{"formula": "bare MgO(100) surface", "case": "C atom (bonded to 2 H, N and C; one of 4 alike) of intact adsorbed Hf(NEtMe)4, surface coverage 0.71 nm⁻²", "xc": "PBEsol ΔSCF on r²SCAN+rVV10 geometries", "remark": "not checked against measurements", "core-level C 1s binding-energy shift (relative to C bonded to 2 H, N and C in gaseous Hf(NEtMe)4) [eV]": -0.74}
{"formula": "α-cristobalite SiO2(101) slab terminated by 2.4 Me3SiO and 2.4 OH groups per nm² of surface", "case": "C atom (in a molecule with no bond to the surface; bonded to O and 2 C; one of 2 alike) of intact adsorbed 2,2,6,6-tetramethyl-3,5-heptanedione (enol), surface coverage 0.61 nm⁻²", "xc": "HSE06 ΔSCF on r²SCAN+rVV10 geometries", "remark": "not checked against measurements; one of several forms of this termination", "core-level C 1s binding-energy shift (relative to C bonded to O and 2 C in gaseous Hthd, a mean over 2 such atoms) [eV]": -0.11}
{"formula": "HfO2(001) (monoclinic, clean surface)", "case": "C atom (in C4H13N2Si; bonded to 3 H and N; one of 4 alike) of reacted SiH(NMe2)3 (split into C4H13N2Si (on Hf and O) and C2H6N (on Hf)), surface coverage 0.95 nm⁻²", "xc": "HSE06 ΔSCF on r²SCAN+rVV10 geometries", "remark": "not checked against measurements; the surface is metastable, as it has a lower form; other products may be lower", "core-level C 1s binding-energy shift (relative to C bonded to 3 H and N in gaseous SiH(NMe2)3) [eV]": 0.18}
{"formula": "hydroxylated (0001)-oriented α-Al2O3 slab with 5.1 singly coordinated and 5.1 bridging OH groups per nm²", "case": "C atom (bonded to 3 H and O) of intact adsorbed MeOH, surface coverage 0.73 nm⁻²", "xc": "HSE06 ΔSCF on r²SCAN+rVV10 geometries", "remark": "not checked against measurements; a bond of the surface opens", "core-level C 1s binding-energy shift (relative to C bonded to 3 H and O in gaseous MeOH) [eV]": 0.60}
{"formula": "bare AlN(10-10) surface", "case": "C atom (in C6H14N; bonded to 3 H and C; C-C 1.53 Å; one of 2 alike) of the adsorbed product of the step SiH3(NiPr2) → SiH3* + NiPr2*, surface coverage 1.08 nm⁻²", "xc": "HSE06 ΔSCF on r²SCAN+rVV10 geometries", "remark": "not checked against measurements; the product may have lower forms", "core-level C 1s binding-energy shift (relative to C bonded to 3 H and C in gaseous SiH3(NiPr2)) [eV]": -0.30}
{"formula": "clean (100) surface of germanium with p(2×2) ordering of buckled dimers", "case": "C atom (bonded to H, C and N; C-C 1.36 Å, C-N 1.38 Å) of intact adsorbed pyrrole, surface coverage 0.78 nm⁻²", "xc": "HSE06 ΔSCF on r²SCAN+rVV10 geometries", "remark": "not checked against measurements; less sure, as electrons probably drifted into a level that the hole pulls down", "core-level C 1s binding-energy shift (relative to C bonded to H, N and C in gaseous pyrrole) [eV]": -0.39}
{"formula": "β-Si3N4(0001) slab terminated by 6.0 NH2 and 6.0 NH per square nanometer of surface", "case": "C atom (in a molecule with no bond to the surface; bonded to 2 H and 2 C) of intact adsorbed (3-aminopropyl)triethoxysilane, surface coverage 0.67 nm⁻²", "xc": "r²SCAN ΔSCF on r²SCAN+rVV10 geometries", "remark": "not checked against measurements", "core-level C 1s binding-energy shift (relative to C bonded to 2 H and 2 C in gaseous APTES) [eV]": -0.85, "initial-state part of the C 1s shift (relative to C bonded to 2 H and 2 C in gaseous APTES) [eV]": 0.02, "final-state (screening) part of the C 1s shift (relative to C bonded to 2 H and 2 C in gaseous APTES) [eV]": -0.87}
{"formula": "bare Cu(111) surface", "case": "C atom (bonded to 3 H and O; C-O 1.42 Å; one of 2 alike) of intact adsorbed Al(OMe)3, surface coverage 1.14 nm⁻²", "xc": "r²SCAN ΔSCF on r²SCAN+rVV10 geometries", "remark": "not checked against measurements", "core-level C 1s binding-energy shift (relative to C bonded to 3 H and O in gaseous Al(OMe)3, after adding the adsorbate-free surface's work function) [eV]": -1.58, "initial-state part of the C 1s shift (relative to C bonded to 3 H and O in gaseous Al(OMe)3, after adding the adsorbate-free surface's work function) [eV]": 0.72, "final-state (screening) part of the C 1s shift (relative to C bonded to 3 H and O in gaseous Al(OMe)3, after adding the adsorbate-free surface's work function) [eV]": -2.30}
{"formula": "clean (100) surface of silicon with p(2×2) ordering of buckled dimers", "case": "C atom (bonded to 2 H, N and C; C-N 1.46 Å, C-C 1.53 Å; one of 2 alike) of intact adsorbed Zr(NEtMe)4, surface coverage 0.42 nm⁻²", "xc": "r²SCAN ΔSCF on r²SCAN+rVV10 geometries", "remark": "not checked against measurements; partly dissociated, with a bond stretched by over 18%", "core-level C 1s binding-energy shift (relative to C bonded to 2 H, N and C in gaseous Zr(NEtMe)4) [eV]": -0.16, "initial-state part of the C 1s shift (relative to C bonded to 2 H, N and C in gaseous Zr(NEtMe)4) [eV]": 1.23, "final-state (screening) part of the C 1s shift (relative to C bonded to 2 H, N and C in gaseous Zr(NEtMe)4) [eV]": -1.39}
{"formula": "4H-SiC/SiO2 heterostructure formed on the polar faces", "case": "C atom (bonded to 3 Si at 1.77 to 1.78 Å; 2.1 Å from the defect's centre; 5.7 Å into the 4H-SiC from the interface at the C face (000-1) of 4H-SiC) (the lower in binding energy of 2 such) at a Si vacancy (charge -3; spin moment 1 μB; 6.4 Å into the 4H-SiC from the interface at the C face (000-1) of 4H-SiC) in a stack", "xc": "PBEsol ΔSCF on HSE06 geometries", "remark": "atoms' shifts narrowly missed their lab check; one small model of the interface; the mean of any spin-split line", "core-level C 1s binding-energy shift (relative to the same atom without the defect) [eV]": -2.83}
{"formula": "clean, symmetrically dimerized (2×1) diamond(100) surface", "case": "C atom (bonded to 3 H and C) of intact adsorbed acetic acid, surface coverage 0.99 nm⁻²", "xc": "r²SCAN ΔSCF on r²SCAN+rVV10 geometries", "remark": "not checked against measurements; a lower magnetic state wasn't used; at best metastable, as a reacted form is lower", "core-level C 1s binding-energy shift (relative to C bonded to 3 H and C in gaseous AcOH) [eV]": -1.82, "initial-state part of the C 1s shift (relative to C bonded to 3 H and C in gaseous AcOH) [eV]": -0.17, "final-state (screening) part of the C 1s shift (relative to C bonded to 3 H and C in gaseous AcOH) [eV]": -1.65}
{"formula": "bare Ru(0001) surface", "case": "C atom (bonded to H, 2 C and Co; C-C 1.42 to 1.43 Å, C-Co 2.09 Å; one of 5 alike) of intact adsorbed CoCp2, surface coverage 0.99 nm⁻²", "xc": "PBEsol ΔSCF on r²SCAN+rVV10 geometries", "remark": "not checked against measurements; may be in another magnetic state; a charge-transfer final state, so the main line may lie higher", "core-level C 1s binding-energy shift (relative to C bonded to 4 H in gaseous CH4, after adding the adsorbate-free surface's work function) [eV]": -1.01}
{"formula": "hydroxylated (001) surface of anatase TiO2 with 4.7 terminal OH groups per nm²", "case": "C atom (in C4H11O3Ti; bonded to 2 H, O and C; one of 2 alike) of the adsorbed product of the step O-Ti(OEt)3* + H2O → O-Ti(OH)(OEt)2* + EtOH (earlier: Ti(OEt)4 monomer binds at O-H and loses OEt as EtOH), surface coverage 0.78 nm⁻²", "xc": "PBEsol ΔSCF on r²SCAN+rVV10 geometries", "remark": "not checked against measurements; the real surface's full reconstruction is left out; the product may have lower forms", "core-level C 1s binding-energy shift (relative to C bonded to 2 H, O and C in gaseous Ti(OEt)4) [eV]": -0.30}
{"formula": "bare monoclinic ZrO2(-111)", "case": "C atom (in C3H7O; bonded to 3 H and C; one of 2 alike) of reacted Ti(OiPr)4 (split into C9H21O3Ti (on O and Zr) and C3H7O (on Zr)), coverage 0.56 per nm²", "xc": "HSE06 ΔSCF on r²SCAN+rVV10 geometries", "remark": "not checked against measurements; other products may be lower", "core-level C 1s binding-energy shift (relative to C bonded to 3 H and C in gaseous Ti(OiPr)4) [eV]": -0.73}
{"formula": "bare Mo(110) surface", "case": "C atom (bonded to N and 3 C; one of 2 alike) of intact adsorbed Mo(NtBu)2(NMe2)2, surface coverage 0.65 nm⁻²", "xc": "RPBE ΔSCF on r²SCAN+rVV10 geometries", "remark": "not checked against measurements; at best metastable, as a reacted form is lower", "core-level C 1s binding-energy shift (relative to C bonded to N and 3 C in gaseous Mo(NtBu)2(NMe2)2, after adding the adsorbate-free surface's work function) [eV]": -0.43}
{"formula": "bare W(110) surface", "case": "C atom (in C10H10Hf; bonded to H and 2 C, and to 2 W of the surface; one of 2 alike) of reacted HfCp2Me2 (split into C10H10Hf (on W) and 2 × CH3 (on W)), surface coverage 0.88 nm⁻²", "xc": "r²SCAN ΔSCF on r²SCAN+rVV10 geometries", "remark": "not checked against measurements; other products may be lower", "core-level C 1s binding-energy shift (relative to C bonded to H, 2 C and Hf in gaseous HfCp2Me2, after adding the adsorbate-free surface's work function) [eV]": -0.72}
{"formula": "bare Ir(111)", "case": "C atom (bonded to 3 H and C; one of 2 alike) of intact adsorbed HNEt2, coverage 0.98 per nm²", "xc": "r²SCAN ΔSCF on r²SCAN+rVV10 geometries", "remark": "not checked against measurements", "core-level C 1s binding-energy shift (relative to C bonded to 3 H and C in gaseous HNEt2, after adding the adsorbate-free surface's work function) [eV]": -0.52, "initial-state part of the C 1s shift (relative to C bonded to 3 H and C in gaseous HNEt2, after adding the adsorbate-free surface's work function) [eV]": 1.70, "final-state (screening) part of the C 1s shift (relative to C bonded to 3 H and C in gaseous HNEt2, after adding the adsorbate-free surface's work function) [eV]": -2.22}
{"formula": "clean (10-10) surface of wurtzite ZnO", "case": "C atom (in C2H6N; bonded to 3 H and N; one of 2 alike) of the adsorbed product of the step Sn(NMe2)4 → Sn(NMe2)3* + NMe2*, surface coverage 0.75 nm⁻²", "xc": "HSE06 ΔSCF on r²SCAN+rVV10 geometries", "remark": "not checked against measurements; the product may have lower forms", "core-level C 1s binding-energy shift (relative to C bonded to 3 H and N in gaseous Sn(NMe2)4) [eV]": -0.86}